compound; case; functional; remark; 100 eV total electron ionisation (EI) cross-section [Å²]; 200 eV total electron ionisation (EI) cross-section [Å²]; 500 eV total electron ionisation (EI) cross-section [Å²]; 1000 eV total electron ionisation (EI) cross-section [Å²]
gaseous SiCl3(OiPr); name: trichloro(isopropoxy)silane; binary-encounter-Bethe (BEB) theory on G0W0 levels//ωB97X-D3(BJ); not checked against measurements; 21.7; 17.1; 9.95; 6.00